{"compound": "rhombohedral Ir₂Al₂ZnO₇", "space_group": "R3m", "method": "TASK", "calculated Eg [eV]": 2.8}
{"compound": "CuFe2S6", "space_group": "P21/c", "method": "DFT-HSE06", "calculated Eg [eV]": 0.0}